Simulation summary

Crystal & Space group & System & Theory & Remark & Result \\
\hline
hexagonal Zr3CN2 & P-6m2 & Cl(C) center, 1/6 substitution & PBEsol & - & DOS within ~0.4 eV of E_F 0.274 states/eV per atom \\
orthorhombic Fe5Ag4Ni & Pmmm & - & HSE06 & - & DOS within ~0.4 eV of E_F 0.375 states/eV per atom; spin polarization near E_F -44.25 %; maximum local spin moment 3.304 μ_B \\
tetragonal Y5AuSe4 & I4/m & - & r2SCAN & - & DOS within ~0.4 eV of E_F 0.417 states/eV per atom \\
hexagonal SrLaPt2P2 & P63/mmc & - & SOGGA & - & DOS within ~0.4 eV of E_F 0.376 states/eV per atom \\
CoNi7Ge4 & Pm & Cu substituting for Ni (site 2 of 7), 1 in 14 & BEEF-vdW & - & DOS within ~0.4 eV of E_F 0.494 states/eV per atom \\
Pd3Au3Ag & P63/m & - & r2SCAN+SOC & doubtful: the average over energy may be far from the value at the Fermi level itself, and can even change the other way & DOS within ~0.4 eV of E_F 0.623 states/eV per atom \\
tetragonal La8Sb5Te & I-4 & neutral Va(Sb) center (site 2 of 2), supercell size: 28 atoms & HSE06 & - & DOS within ~0.4 eV of E_F 0.854 states/eV per atom \\
InAl2C & P63/mmc & Zn substituting for In, 1 in 8 & r2SCAN & - & DOS within ~0.4 eV of E_F 0.168 states/eV per atom \\
cubic Ti6ZnBi & Pm-3 & Sb(Bi) center, 1/4 substitution & HSE06 & - & DOS within ~0.4 eV of E_F 0.985 states/eV per atom \\
tetragonal Hf7C2N5 & I4/mmm & Ti(Hf) center (site 3 of 4), Ti doping level: 14.3% & rMS-RPBEl & - & DOS within ~0.4 eV of E_F 0.259 states/eV per atom \\
PtAl4Si & P4/mmm & Cu substituting for Si, 1 in 4 & M11-L & - & DOS within ~0.4 eV of E_F 0.268 states/eV per atom \\
tetragonal LaCu3Ga4 & P4/mmm & neutral Va(Cu) center (5-fold site), supercell size: 32 atoms & HSEsol & - & DOS within ~0.4 eV of E_F 0.362 states/eV per atom \\
tetragonal MgInAl & I4mm & neutral In(Mg) center, supercell size: 27 atoms & N12-SX & - & DOS within ~0.4 eV of E_F 0.377 states/eV per atom \\
hexagonal Pd2Ge & P-62m & Ag substituting for Pd (11-fold site), 5.56% Ag & r2SCAN & - & DOS within ~0.4 eV of E_F 0.193 states/eV per atom \\
orthorhombic CuInCrS4 & Imma & neutral Cr(i) center, supercell size: 28 atoms & r2SCAN & - & DOS within ~0.4 eV of E_F 0.285 states/eV per atom; spin polarization near E_F 51.08 %; net spin magnetization integrated over the cell 14.01 μ_B; maximum local spin moment 2.871 μ_B \\
In4GaAlSb6 & C2 & Cd substituting for In (site 2 of 4), 1 in 12 & TM & - & DOS within ~0.4 eV of E_F 0.398 states/eV per atom \\
Pt7Zn2 & P-31m & - & HSEsol & - & DOS within ~0.4 eV of E_F 0.537 states/eV per atom \\
Ti2CuAl & P3m1 & - & HSE06 & - & DOS within ~0.4 eV of E_F 0.622 states/eV per atom \\
orthorhombic MgPtPdAg & Pmmm & - & MS1 & - & DOS within ~0.4 eV of E_F 0.452 states/eV per atom \\
tetragonal Ba2MgAu4Si3 & P-4m2 & - & r2SCAN & - & DOS within ~0.4 eV of E_F 0.393 states/eV per atom \\
orthorhombic Ti6MoWSi8 & Cmmm & - & TM & - & DOS within ~0.4 eV of E_F 0.592 states/eV per atom \\
tetragonal TiCoPtAl & I-4m2 & Ta(Ti) center, 1/8 substitution & r2SCAN+SOC & doubtful: the average over energy may be far from the value at the Fermi level itself, and can even change the other way & DOS within ~0.4 eV of E_F 0.669 states/eV per atom \\
orthorhombic HfTa3Si2 & Fmm2 & neutral Va(Si) center, supercell size: 36 atoms & r2SCAN & - & DOS within ~0.4 eV of E_F 0.584 states/eV per atom \\
trigonal Ni2H & P-3m1 & neutral Va(H) center, supercell size: 27 atoms & PBEsol & - & DOS within ~0.4 eV of E_F 1.426 states/eV per atom; spin polarization near E_F -25.73 %; net spin magnetization integrated over the cell 3.881 μ_B; maximum local spin moment 0.296 μ_B \\
cubic HfPtNi4 & F-43m & - & PBEsol+SOC & - & DOS within ~0.4 eV of E_F 1.133 states/eV per atom \\
D022 TaAl3 & - & Li(Ta) center, 1/9 substitution & r2SCAN & - & DOS within ~0.4 eV of E_F 0.191 states/eV per atom \\
1T-ZrTe2 & - & - & r2SCAN+D3(BJ) & - & DOS within ~0.4 eV of E_F 0.248 states/eV per atom \\
tetragonal La2Au3ZnGa4 & P-4m2 & Ge(Ga) center (site 1 of 3), 1/16 substitution & HISS & - & DOS within ~0.4 eV of E_F 0.340 states/eV per atom \\
ZrRuNiIn & F-43m & - & HSE06 & - & DOS within ~0.4 eV of E_F 0.545 states/eV per atom \\
monoclinic HfZr2NbZn8 & Cm & neutral Va(Zr) center (next to 1 Hf, 12 Zn and 3 Zr), supercell size: 36 atoms & vdW-DF3-opt2 & - & DOS within ~0.4 eV of E_F 0.815 states/eV per atom \\
monoclinic AgRhF5 & C2/c & neutral Va(F) center (site 3 of 3), supercell size: 28 atoms & HSE06 & - & DOS within ~0.4 eV of E_F 0.118 states/eV per atom; spin polarization near E_F -91.75 %; net spin magnetization integrated over the cell 3 μ_B; maximum local spin moment 0.594 μ_B \\
tetragonal Ti2MnPt2CuAl2 & P-4m2 & - & PBEsol & - & DOS within ~0.4 eV of E_F 0.587 states/eV per atom \\